First-principles data

## MoF adsorbed on Mo(110) precovered with 6.2 I per nm², 1.12 nm² cell
rev-vdW-DF2 results
shortest Mo-Mo bond length at the adsorbate/surface interface: 2.39 Å
internal Mo-F bond length of the adsorbate: 1.92 Å

## MoO₂(NH₂)Cl₂(ads) on β-Mo₂N(001) (Mo/N-term.)
rev-vdW-DF2 results
shortest Mo-Mo bond length at the adsorbate/surface interface: 2.73 Å
shortest Cl-Mo distance (adsorbate Cl, surface Mo): 2.42 Å
shortest N-Mo distance (adsorbate N, surface Mo): 2.12 Å
shortest O-Mo distance (adsorbate O, surface Mo): 1.93 Å
longest Mo-Cl bond length in the adsorbate: 2.63 Å
internal Mo-N bond length of the adsorbate: 2.17 Å